| formula | symmetry | functional | result |
|---|---|---|---|
| Li5C18As | P-6m2 | r2SCAN | total magnetic moment per atom 0.00 μB per atom |
| CdAsP | Pna2_1 | HSE06 | calculated band gap 1.83 eV |